Simulation summary

tetragonal Zn2PtO3 [P-4m2] by DFT-r2SCAN -> shear modulus 38 GPa, Young's modulus 107 GPa
InBr3 [P-3] by DFT-r2SCAN -> shear modulus 10 GPa, Young's modulus 25 GPa
NiAs-type vanadium phosphide by DFT-r2SCAN -> shear modulus 110 GPa, Young's modulus 255 GPa
AlHf4N5 [P3m1] by DFT-r2SCAN -> shear modulus 136 GPa, Young's modulus 346 GPa
Co2Si-type distrontium germanide by DFT-r2SCAN -> shear modulus 18 GPa, Young's modulus 45 GPa
monoclinic TiSnWO6 [P21/c] by DFT-r2SCAN -> shear modulus 64 GPa, Young's modulus 163 GPa
cubic perovskite barium metasilicate by DFT-r2SCAN -> shear modulus 138 GPa, Young's modulus 338 GPa
Y4Sb3Te3 [P4mm] by r2SCAN+rVV10 -> shear modulus 33 GPa, Young's modulus 80 GPa
trigonal barium perrhenate [P31m] by DFT-r2SCAN -> shear modulus 13 GPa, Young's modulus 34 GPa
orthorhombic Pr4BiPdSe3 [Amm2] by r2SCAN+rVV10 -> shear modulus 29 GPa, Young's modulus 78 GPa
BaCo2Ge2 [I4/mmm] by DFT-r2SCAN -> shear modulus 36 GPa, Young's modulus 90 GPa
orthorhombic Na2AgBi [Cmcm] by r2SCAN+rVV10 -> shear modulus 15 GPa, Young's modulus 38 GPa